Co3 Ge1 Ni1 Si1(100) slab [No. 31], 5.5 Å film
functional: r2SCAN
magnetization M: 0.83 μ_B/atom

Co1 Ga4 Ni3 Pt4 [No. 2]
functional: r2SCAN
magnetization M: 0.18 μ_B/atom

Cu1 Fe4 Rh5(101) slab [No. 123], 5.8 Å film
functional: r2SCAN
magnetization M: 1.92 μ_B/atom

TiFePt2, (100) film, about 8 Å thick ({110} on the underlying tetragonal axes), with Ru for the outermost Fe
functional: LDA
magnetization M: 0.31 μ_B/atom

Au2 Mn1 Sn6(001) slab [No. 71], 21.4 Å film
functional: r2SCAN
magnetization M: 0.32 μ_B/atom

F12 In4 Mo1 Na2 W1 [No. 139]
functional: N12
remark: doubtful: a missing or small moment may come from starting with too little spin, or none
magnetization M: 0.00 μ_B/atom

MnAgAl2 [P4/mmm], (110) surface, 7.9 Å film
functional: HSE06
magnetization M: 0.86 μ_B/atom

Sc2MnFeCGe2 [Cm], (010) surface, 3.7 Å film
functional: HSE06
magnetization M: 0.73 μ_B/atom

Co1 Rh1 Ru1(110) slab [No. 107], 9.3 Å film
functional: PBEsol
remark: doubtful
magnetization M: 0.26 μ_B/atom

LaCr2P2 [I4/mmm], (101) surface, 3.6 Å film
functional: rev-vdW-DF2
magnetization M: 0.08 μ_B/atom

Hf1 Se8 Ti1 V2 [No. 12], 2D slab, 2 layers
functional: rVV10
magnetization M: 0.19 μ_B/atom

Cr1 N2 W1(11-20) slab [No. 160], 4.3 Å film
functional: PBEsol
remark: not the ground state
magnetization M: 0.07 μ_B/atom

Mn6Ge2P [P-62m], (10-10) surface, 21.9 Å film
functional: PBEsol
magnetization M: 1.18 μ_B/atom

FeGa2Al6, (10-10) film, about 12 Å thick (on the ordered crystal's own axes), with Tl for the outermost Al
functional: SOGGA
magnetization M: 0.04 μ_B/atom

CrIrGa2 [Fm-3m], (110) surface, 10.7 Å film
functional: r2SCAN
magnetization M: 0.87 μ_B/atom

Co1 Ga4 Rh3 [No. 123]
functional: PBEsol+SOC
magnetization M: 0.05 μ_B/atom

Co1 Pt4 [No. 87]
functional: r2SCAN
magnetization M: 0.73 μ_B/atom

As2 Fe4 Y1 [No. 136]
functional: r2SCAN
magnetization M: 1.51 μ_B/atom

Co2 Mn1 Ta1(110) slab [No. 225], 4.2 Å film
functional: HSE06
magnetization M: 1.50 μ_B/atom

As2 Fe1 U1 [No. 129]
functional: TM
magnetization M: 0.25 μ_B/atom

Cu2 Mn1 Ni1(100) slab [No. 119], 7.2 Å film
functional: r2SCAN
magnetization M: 1.16 μ_B/atom

Mn1 Se1 Te1 [No. 156], 2D slab, 3 layers
functional: rVV10
magnetization M: 1.00 μ_B/atom

Zr2CoNiGe2 [P-4m2]
functional: AM05
magnetization M: 0.07 μ_B/atom

Ag2 Au1 Rh1 [No. 65]
functional: r2SCAN
magnetization M: 0.22 μ_B/atom

Cl6 K2 Na1 U1 [No. 225]
functional: PBEsol+U
magnetization M: 0.30 μ_B/atom

Cl5 K2 Ni1 [No. 107]
functional: PBEsol+SOC
magnetization M: 0.12 μ_B/atom

Ir6 Mn1 Nb4 Ru1 [No. 12]
functional: r2SCAN
magnetization M: 0.17 μ_B/atom

Al1 Co1 Fe2 [No. 216]
functional: PBEsol
magnetization M: 1.21 μ_B/atom

Br2 Mn1 [No. 186], 2D slab, 1 layer
functional: EV93
magnetization M: 1.67 μ_B/atom

Co3 Fe2 Pt4(001) slab [No. 12], 22.5 Å film
functional: r2SCAN
magnetization M: 1.56 μ_B/atom

Al4 Co2 Ru3 Ta1 [No. 38]
functional: r2SCAN
magnetization M: 0.05 μ_B/atom

Ga2 Ti2 Y1(100) slab [No. 139], 8.0 Å film
functional: SCAN+rVV10
magnetization M: 0.56 μ_B/atom